First-principles data

Within r2SCAN+U, CoV3O8 [P1] is found to have a total magnetic moment per atom of 0.08 μB/atom.
PdAu2Bi [#59] was studied in r2SCAN, where its Au quadrupolar coupling constant C_Q (absolute value) equals 162 MHz and its position of the highest-frequency peak in the gold NQR spectrum equals 81.8 MHz.
Sr3Al2MoO9 [P-3m1] was studied in r2SCAN, where its hole polaron effective mass equals 3.7 m_e.
an Yb3Ge5/InGaAs2 (110) Schottky contact was studied in r2SCAN, where its specific interface energy γ_i equals -0.01 J m-2.
TiCoBi [#216] was studied in HSE06 + SOC, where its undoped thermopower S at 600 K with relaxation time inversely proportional to the DOS equals 268 uV/K and its undoped thermopower S at 900 K with relaxation time inversely proportional to the DOS equals 108 uV/K.
Within r2SCAN, the 197Au Mössbauer spectrum of Pd4Cu7Au [#164] is found to have a quadrupole splitting (QS) at the Au site of 0.17 mm/s, an electric field gradient V_zz at Au of 1.61 ×10²¹ V/m² and a η_Q(Au) of 0.00.
MnNi5Sb [#123] was studied in r2SCAN + SOC, where its magnetocrystalline anisotropy constant equals -0.013 MJ/m³ and its magnetocrystalline energy equals -0.0036 meV per magnetic atom.
Co_Al in 4H-aluminium nitride (Wyckoff position 2b at (1/3, 2/3, 0.25)) was studied in r2SCAN with HSE06 band edges, where its zero-phonon line energy E_ZPL for capture of a hole by the defect with charge -1 equals 2.67 eV, its Franck–Condon shift for hole capture at charge -1 equals 0.54 eV, its ⟨ħω⟩ (h⁺ capture, initial q = -1) equals 86 meV, its PL band maximum ħω_max for radiative capture of a VBM hole in charge state -1 equals 2.13 eV and its emission FWHM at 300 K for hole capture in charge state -1 equals 0.53 eV.
Sr2PtGa7 [#115] was studied in r2SCAN, where its electric field gradient V_zz at Pt equals -8.37 ×10²¹ V/m² and its η_Q(Pt) equals 0.00.
Within r2SCAN + SOC, SrFe2P2 [I4/mmm] is found to have a μ_orb of Fe (spins ∥ c) of 0.046 Bohr magnetons and a Fe orbital magnetic moment (spin quantization axis along [1 −1 0]) of 0.051 Bohr magnetons.
Within r2SCAN, Fe75Ta8B17 metallic glass (remark: a learned potential made the glass; the density missed its lab check) is found to have a modulus of elasticity of 166.350 GPa, a mean coordination by solid-angle shells of 12.210 and a mean bond length by solid-angle shells of 2.518 Å.
Within r2SCAN + SOC, FeNi14Rh [#38] is found to have a μ_orb of Fe (spins ∥ c) of 0.057 Bohr magnetons, a μ_orb of Rh (spins ∥ c) of 0.041 Bohr magnetons, a m_orb(Fe) for M ∥ b of 0.052 Bohr magnetons and a m_orb(Rh) for M ∥ b of 0.043 Bohr magnetons.